slab model of the tetragonal Hf₀.₅Zr₀.₅O₂ (112) surface (P42/nmc, free-standing, 8 cation layers), Miller indices referred to a 3.6 × 3.6 × 5.2 Å cell, alternating Hf and Zr planes, 1 O replaced by NH per 37 Å² cell on each surface | r2SCAN+rVV10 (remark: not checked against measurements; it may have no barrier to the lower form; only metastable) | change from the bulk in the spacing between cation layers 1 and 2 (counted from the surface, mean of both faces): -15.7 % | change from the bulk in the spacing between cation layers 2 and 3 (counted from the surface, mean of both faces): 5.4 % | change from the bulk in the spacing between cation layers 3 and 4 (counted from the surface, mean of both faces): 0.6 % | change from the bulk in the spacing between cation layers 4 and 5 (counted from the surface, mean of both faces): -0.2 %
a free-standing (011) film of 5 cation layers cut from polar orthorhombic (Pmn21) HfO2, indexed on a 3.4 × 5.1 × 3.8 Å cell, with 2 × (O replaced by NH) on each face per 43 Å² cell | r2SCAN+rVV10 (remark: not checked against measurements; it may have no barrier to the lower form; only metastable) | change from the bulk in the spacing between cation layers 1 and 2 (counted from the polarization's positive face): -1.5 % | change from the bulk in the spacing between cation layers 2 and 3 (counted from the polarization's positive face): 0.0 % | change from the bulk in the spacing between cation layers 3 and 4 (counted from the polarization's positive face): -0.4 % | change from the bulk in the spacing between cation layers 4 and 5 (counted from the polarization's positive face): -1.8 %
free-standing (101) slab of polar orthorhombic (Pca21) ZrO₂ with 8 cation layers, polar axis ∥ c, double-sided HF adsorption at 1 per 37 Å² per face | r2SCAN+rVV10 (remark: not checked against measurements; it may have no barrier to the lower form; only metastable) | change from the bulk in the spacing between cation layers 1 and 2 (counted from the polarization's positive face): -16.7 % | change from the bulk in the spacing between cation layers 2 and 3 (counted from the polarization's positive face): 7.3 % | change from the bulk in the spacing between cation layers 3 and 4 (counted from the polarization's positive face): -1.6 % | change from the bulk in the spacing between cation layers 4 and 5 (counted from the polarization's positive face): 1.6 % | change from the bulk in the spacing between cation layers 5 and 6 (counted from the polarization's positive face): 0.3 % | change from the bulk in the spacing between cation layers 6 and 7 (counted from the polarization's positive face): 6.0 %